1. K2Na3Ag3Se4 [Cm], -1% biaxial strain in the (001) plane: PBE m_e* 0.26 mₑ